Calculated properties

[DFT (PBEsol)] hafnium titanium nitride (HfTiN) (space group P3m1, trigonal): formation energy = -1.33 eV per atom
[LAK] BaNbNO₂ (space group P4mm, tetragonal) (remark: doubtful: it includes the strain energy of another functional's geometry): formation energy = -2.60 eV per atom
[r2SCAN meta-GGA] Pt2Cu3Ni3 (space group Fmmm): density of states within about 0.4 eV of the Fermi level = 0.969 states/eV per atom, spin polarisation near the Fermi level = -49.35 %, highest zone-centre vibration of the computed cell = 266.5 cm⁻¹, largest spin moment on one atom = 0.743 μB, energy of mixing from PtNi3 and PtCu3 in the Pm-3m structure = 57.31 meV/atom
[PET-OMAD-S (machine-learned potential)] yttrium tantalum arsenide (YTaAs) (space group I4/mmm, tetragonal), (001) plane strained biaxially by +0.75%: energy relative to the unstrained cell = 1.614 meV/atom, mean in-plane stress, positive in tension = 1.683 GPa